DFT results

MoO3 (P-1)
functional: rev-vdW-DF2
formation energy: -2.03 eV per atom
measured: MoO3 (Pnma): formation enthalpy = -180 kcal/mol

VCu2LiS4 (P-42m), temperature: 300, mass of: V, mass: 180.9
functional: Boltzmann equation in r2SCAN, with V's mass set to 180.9
mean lattice thermal conductivity at 300 K by the Boltzmann equation in r2SCAN, with one element's mass changed: 9.27 W/(m K)
lattice thermal conductivity in its best direction at 300 K by the Boltzmann equation in r2SCAN, with one element's mass changed: 11.86 W/(m K)
lattice thermal conductivity in its worst direction at 300 K by the Boltzmann equation in r2SCAN, with one element's mass changed: 4.09 W/(m K)
ratio of the best direction's lattice thermal conductivity to the worst's at 300 K by the Boltzmann equation in r2SCAN, with one element's mass changed: 2.90
mean lattice thermal conductivity with one isotope of each element at 300 K by the Boltzmann equation in r2SCAN, with one element's mass changed: 9.33 W/(m K)
mean width of the phonons, as a share of their frequency, at 300 K by the Boltzmann equation in r2SCAN, with one element's mass changed: 1.90 %